We ran DFT-r2SCAN on tetragonal RuYSb2 in P4/nmm and found that its free-carrier plasma energy without interband screening is 4.60 eV, its lowest principal unscreened plasma frequency is 2.49 eV, its energy of the lowest plasmon mode is 16.97 eV, its −Re(ε)/Im(ε) at a wavelength of 633 nm is 0.48, its solar absorptance αs (opaque) is 39 % and its visible light transmittance of a 10 nm film is 33 %.
When monoclinic BiInPd4 in C2/m is calculated with DFT-r2SCAN, the DOS at EF with SOC is 0.43 per eV per atom.
We ran r²SCAN+U on monoclinic CoYB5O10 in P21/c and found that its log-log slope of magnetic moment versus volume is -0.02 and its incompressibility K is 159 GPa.
When orthorhombic Pu2CoHgO8 in Cmmm is calculated with r²SCAN+U, the electric field gradient Vzz at Co is 9.62 ×10²¹ V/m², the (Vxx − Vyy)/Vzz at the Co site is 0.44, the magnitude of e²qQ/h at the Co site is 97.7 MHz and the highest nuclear quadrupole resonance frequency of cobalt is 20.5 MHz.